We ran HSE06 on rhombohedral GaAsO3 (R-3) and found that its theoretical electronic band gap is 4.94 eV.
We ran r2SCAN+rVV10 on the (03-1) triclinic Zn4InAsSe4 surface (P1) and found that its surface energy γ is 0.64 J/m^2.
When hexagonal BaAg35 (P-6m2) is calculated with r²SCAN, the volume per atom is 18.0 Å³ per atom.
We ran HSE06 with spin-orbit coupling where it matters, at 300 K on monoclinic Be2GaPN4 (Pc) and found that its m*_DOS,e (HSE06) is 1.37 m0.
We ran r²SCAN on monoclinic Al2TiO5 (C2/c) and found that its volume per atom is 9.4 Å³ per atom.
We ran r²SCAN on triclinic LiLa3Mg2Ag3As6 (P1) and found that its magnetic moment is 0.00 Bohr magnetons per atom.
When trigonal Cs2Pd6B3 (P-3) is calculated with r²SCAN, the ΔHf is -0.06 eV atom⁻¹.
We ran DD-r2SCANH with spin-orbit coupling on Hg2CdZnS4 (I-42m) and found that its smallest vertical gap relative to the band gap Eg, both from DD-r2SCANH is 0.00 eV.